Simulation summary

| Compound | Space group | Case | Method | Greatest distance moved by any host atom [Å] |
|---|---|---|---|---|
| MgCu2-type LaAl2 | - | neutral N in an interstitial position, 24-atom cell | DFT-r2SCAN | 0.181 |
| Ag5PS4Cl2 | Cm, no. 8 | neutral Ag self-interstitial, 36-atom cell | DFT-r2SCAN | 0.277 |